Simulation summary

Calculations on Al3B3N4As2 (P3m1) with TPSS yield an electronic DOS in a window of about ±0.4 eV centered on the Fermi energy of 0.127 states/eV per atom.
With HSE06, we obtain for H<sub>2</sub>PtO<sub>2</sub> (P-3m1, trigonal) (cell parameters taken from H<sub>2</sub>NiO<sub>2</sub>) a calculated band gap of 0.00 eV.
Calculations on ZrTa<sub>3</sub>C<sub>4</sub> (Pmm2, orthorhombic) with LDA yield an electronic DOS in a window of about ±0.2 eV centered on the Fermi energy of 0.801 states/eV per atom.
With r²SCAN+rVV10, we obtain for an isolated sheet of CdBr<sub>2</sub> an electron affinity (EA) of 3.53 eV.